Calculated properties

According to SevenNet-l3i5 (machine-learned potential), tetragonal LaTiAl2O6 (space group P4/mmm) has a volume per atom of 10.2 Å^3/atom. At the r²SCAN level, Tl3TeO3F3 (space group R3) shows a hole effective mass (harmonic mean over directions) of 4.118 m₀ and a median energy of optical transitions of 7.014 eV.